DFT results

- MgZnPtO4 (Imma), temperature: 300, grain: 20, mass of: Pt, mass: 24.3: Boltzmann equation in r2SCAN, with Pt's mass set to 24.3 r2SCAN Boltzmann-transport lattice thermal conductivity κ_lat at 300 K, averaged over x, y and z, with the mass of one element artificially changed 23.30 W m-1 K-1, largest principal value of the r2SCAN BTE lattice thermal conductivity tensor at 300 K with the mass of one element artificially altered 27.80 W m-1 K-1, minimum over directions of the lattice thermal conductivity κl at 300 K from r2SCAN Boltzmann transport with mass substitution on one element 20.14 W m-1 K-1, ratio of maximum to minimum directional lattice thermal conductivity at 300 K from the Boltzmann transport equation with r2SCAN and an altered atomic mass for one element 1.38, orientationally averaged lattice thermal conductivity κl at 300 K with monoisotopic elements and mass substitution on one species (Peierls–Boltzmann equation, r2SCAN) 23.90 W m-1 K-1, average phonon linewidth-to-frequency ratio at 300 K from the r2SCAN Boltzmann transport equation with the mass of one element modified 0.94 %
- Al4HfNi2Zn (I4/mmm): Ziman's formula (on r2SCAN's electron-phonon coupling, with PBEsol's spin-orbit correction) temperature coefficient of the phonon-limited resistivity at 300 K 0.381 % per K